Compound	System	Theory	Remark	Result
amorphous In-Ga oxide (In:Ga = 2:1)	O atom (neighbours Ga at 1.81 Å (which has 4 O), Ga at 1.90 Å (4 O), In at 2.13 Å (6 O); 3.4 Å from the defect) at an O vacancy (charge 0; the missing O was bonded to 1 In and 2 Ga; nearest metals In at 1.5 Å, Ga at 1.9 Å, In at 3.2 Å, Ga at 3.2 Å and Ga at 3.4 Å)	HSE06 on r2SCAN geometries	such values missed their lab check; a learned potential made the glass; includes a lasting rearrangement of the glass	quadrupole coupling C_Q of ¹⁷O 5.58 MHz; field-gradient asymmetry η 0.65
am-Ga<sub>2</sub>O<sub>3</sub>	O atom (bonded to 3 Ga; 2.73 Å from the defect) at an O vacancy with one H 2.4 Å away (charge -1; as H on metal; the missing O was bonded to 4 Ga; the metals nearest to the vacant site are Ga at 1.2 Å, Ga at 1.5 Å, Ga at 3.2 Å, Ga at 3.4 Å and Ga at 3.4 Å)	LAK on r2SCAN geometries	such values missed their lab check; a learned potential made the glass; metals trap two of the electrons	quadrupole coupling C_Q of ¹⁷O 6.57 MHz